Calculated properties

Formula; Case; Method; Remark; Result
aqueous acid hydrolysis with H3O⁺ of the Hf–O bond of HfF3–OSi(OH)3 (cluster model of Hf silicate); 1 M etchant, +3 explicit H2O, hydrolytic cleavage; ωB97M-V/C-PCM//B3LYP-D4; "this method missed its lab check; includes the metal's uptake of water; the metal may hold too few waters; forms with a further bridge, which can be much lower, were left out"; free energy change from the separate reactants to the Hf-O bond-breaking transition state at 25 °C -85.8 kJ mol⁻¹
aqueous oxidation of the Si-H bond of Si-H on the dimer of a nine-atom cage cut from Si(100) and capped with H (a cluster model of silicon) by H2O2 with HCl; +3 explicit H2O, [preassociated etchant] = 1 M, one-step oxidation; ωB97M-V/C-PCM//B3LYP-D4; "this method missed its lab check; probably too high, as this functional overestimates saddles with a long O-O bond"; activation Gibbs energy ΔG‡ with respect to separated reactants, Si–O and H–O bonds forming, Si–H and O–O bonds breaking, H transfer, 25 °C 133.6 kJ mol⁻¹
Ti silicate Ti-O scission by OH⁻ (Ti(OH)3-OSi(OH)3 cluster, aqueous phase); 1 M etchant, +3 explicit H2O, hydrolytic cleavage; r²SCAN-D4/SMD//B3LYP-D4; "this method missed its lab check; the vibrations don't confirm a saddle; includes the metal's uptake of water; the metal may hold too few waters; forms with a further bridge, which can be much lower, were left out"; free energy change from the separate reactants to the Ti-O bond-breaking transition state at 25 °C -23.4 kJ mol⁻¹
aqueous cleavage of the Ga-O bond of Ga(OH)2(H2O)-OZn(OH)(H2O)2 (a cluster model of an oxide of In, Ga, Zn or Sn, such as IGZO or ITO) by acid hydrolysis with H3O⁺; 1 M etchant, +3 explicit H2O, hydrolytic cleavage; PBE0-D3(BJ)/SMD//B3LYP-D4; "this method missed its lab check; includes the metal's uptake of water; the metal may hold too few waters; forms with a further bridge, which can be much lower, were left out"; Gibbs energy of the transition state relative to the separated reactants (Ga-O forming, Ga-O breaking and H transfer, 25 °C) 21.2 kJ mol⁻¹